Si5Ge6C (Pm) (at 6 GPa) was studied in rMS-RPBEl, where its DOS within ~0.4 eV of EF equals 0.057 states/eV per atom.